First-principles data

the intermediate in the aqueous cleavage of the Si-Si bond of SiF3-SiH3 (a cluster model of silicon) by water, 3 further explicit waters, in pure water, associative path; at this point: adduct | ωB97M-V/SMD//B3LYP-D4 | Si-Si Wiberg bond order (bond to the leaving group): 0.90 | intrinsic atomic orbital charge on the central Si: 1.63 e | intrinsic atomic orbital charge on the leaving Si: 0.30 e | Si-O Wiberg bond order (new bond): 0.67